- strontium bismuth oxide (SrBi2O6) [P-31m], (0001) slab: r²SCAN+rVV10 surface energy 0.9 J/m2
- intermetallic Au7Tl2 (01-12) [R-3m]: r2SCAN surface energy 0.6 J/m2
- La5Ag3 [P4/mmm], (001) surface: r2SCAN surface energy 0.8 J/m2
- calcium tungsten oxide (CaW3O9) [P21/m], (20-3) slab: r2SCAN surface energy 1.1 J/m2
- Cu2B2SeS3 [C2], (30-1) surface: r2SCAN surface energy 0.4 J/m2
- Al2SnGeS6 (131) [Fdd2]: r²SCAN+rVV10 surface energy 0.5 J/m2
- PmCu [Cmcm], (101) surface: r2SCAN surface energy 1.1 J/m2
- intermetallic Ca2ZnSn3 (11-21) [P63/mmc]: r2SCAN surface energy 0.8 J/m2